hexagonal NaSrSb in P63/mmc, #194 | SCAN+rVV10 | heat of formation -0.9 eV atom⁻¹
TaTi4W5 in P4/mmm | PET-MAD-S 1.6 (machine-learned potential) | heat of formation 0.0 eV atom⁻¹
tetragonal Hf2NbSb in P4/mmm, #123 | DFT-r2SCAN | heat of formation -0.4 eV atom⁻¹
monoclinic Ti7Mn2 in C2/m, #12 | SCAN (remark: doubtful: it includes the strain energy of another functional's geometry) | heat of formation -0.1 eV atom⁻¹
orthorhombic Ba4YAsO8 in Cmmm, #65 | DFT-r2SCAN | heat of formation -2.9 eV atom⁻¹
tetragonal YScRh2Te2 in P-4m2, #115 | RPA@r2SCAN | heat of formation -1.2 eV atom⁻¹
monoclinic Cs4Se2TeS3 in Cc, #9, 62% unlike-species pairs, P1 ordering | DFT (LDA) (remark: doubtful: it includes the strain energy of another functional's geometry) | heat of formation -0.8 eV atom⁻¹
BiAsS4 in I-4 | DFT (LDA) | heat of formation -0.1 eV atom⁻¹
TiPdNiGa in F-43m | DFT-HSE06 (remark: doubtful: it includes the strain energy of another functional's geometry) | heat of formation -0.6 eV atom⁻¹
trigonal Sn3Ge2C7 in P3m1, #156 | DFT-HSE06 (remark: doubtful: it includes the strain energy of another functional's geometry) | heat of formation 1.1 eV atom⁻¹
trigonal Zr3Pt2NiSi3 in P3m1, #156 | DFT-r2SCAN | heat of formation -1.0 eV atom⁻¹
Hf2Cu2AlSiAs2 in P-4m2 | mBEEF | heat of formation -0.5 eV atom⁻¹
rhombohedral TaTe2 in R-3m, #166 | DFT (LDA) (remark: doubtful: it includes the strain energy of another functional's geometry) | heat of formation -0.3 eV atom⁻¹
monoclinic Ba2Au6Tl5In in Pm, #6 | DFT-r2SCAN | heat of formation -0.4 eV atom⁻¹
hexagonal HfRuSi in P-62m, #189 | DFT-r2SCAN | heat of formation -1.0 eV atom⁻¹
tetragonal CuYS2 in P-4m2, #115 | RPA@r2SCAN | heat of formation -1.5 eV atom⁻¹
monoclinic Hg3AsCl3 in Pm, #6 | PET-OMAD-S (machine-learned potential) | heat of formation -0.4 eV atom⁻¹
ZrSiC2 in P63mc | DFT-r2SCAN | heat of formation -0.1 eV atom⁻¹
trigonal YGaI in P-3m1, #164 | RPA@r2SCAN | heat of formation -1.3 eV atom⁻¹
In2S2Se in R-3m | RPA@r2SCAN (remark: doubtful: it includes the strain energy of another functional's geometry) | heat of formation -0.7 eV atom⁻¹
cubic ZnRhTe in F-43m, #216 | DFT-HSE06 (remark: doubtful: it includes the strain energy of another functional's geometry) | heat of formation -0.5 eV atom⁻¹
ZnBe4SeTe4 in Imm2 | PET-OMat-S (machine-learned potential) | heat of formation -0.4 eV atom⁻¹
trigonal Ti2CoNi2Si4 in P-3m1, #164 | DFT-PBEsol | heat of formation -0.6 eV atom⁻¹
triclinic C11H20P2O3 in P1, #1 | HSE06+D3(BJ) (remark: doubtful: it includes the strain energy of another functional's geometry) | heat of formation -0.3 eV atom⁻¹